First-principles data

Formula, Space group, Case, Functional, Remark, Result, measured
BaHo2PdO5, P4/mbm, absolute temperature 300 K, r2SCAN, -, cubic anharmonic force as a percentage of the harmonic force at classical thermal displacements 15; four-phonon scattering as a percentage of all scattering of heat-carrying phonons 8; 100 × κ_C/(κ_P + κ_C) 15, -
CdTe, P6422, absolute temperature 300 K, r2SCAN+rVV10, -, phonon thermal conductivity 1.2 W m-1 K-1; isotopically pure κ_ph 1.2 W m-1 K-1; κ_L at 100 nm grain size 0.94 W m-1 K-1; thermal diffusivity of the lattice 0.94 mm²/s; volumetric heat capacity at constant volume 1.31 MJ/(m³ K); heat-capacity-weighted mean anharmonic linewidth relative to frequency (%) 5.9, CdTe (F-43m): thermal conductivity 6.28 W/(m K) (lattice part)
Ag2HgSnTe2Se2, C2, -, r2SCAN with spin–orbit coupling, "The undoped crystal's own electrons and holes change the coefficient by 10 μV/K or more up to 10¹⁹ per cm³ at 300 K, up to 10¹⁹ at 600 K and up to 10²⁰ at 900 K, and the second set's often at heavier doping and lower temperature too. Those values, of which some even have their sign reversed, hang on the gap, and on giving electrons and holes the same relaxation time. r2SCAN usually makes a gap too narrow. HSE06 gives these bands a gap of 0.32 eV", thermoelectric power of the undoped crystal along its lowest-resistivity direction at 300 K -106 μV/K; thermoelectric power of the undoped crystal along its lowest-resistivity direction at 600 K -80 μV/K; thermoelectric power of the undoped crystal along its lowest-resistivity direction at 900 K -84 μV/K; Seebeck coefficient S of the undoped material at 300 K along the axis of second-highest conductivity -72 μV/K; Seebeck coefficient S of the undoped material at 600 K along the axis of second-highest conductivity -65 μV/K; Seebeck coefficient S of the undoped material at 900 K along the axis of second-highest conductivity -67 μV/K, -
MnGa2Te3S, P1, absolute temperature 300 K, r2SCAN+rVV10, -, phonon thermal conductivity 5.1 W m-1 K-1; isotopically pure κ_ph 5.2 W m-1 K-1; κ_L at 100 nm grain size 2.7 W m-1 K-1; thermal diffusivity of the lattice 3.7 mm²/s; volumetric heat capacity at constant volume 1.37 MJ/(m³ K); heat-capacity-weighted mean anharmonic linewidth relative to frequency (%) 1.1, -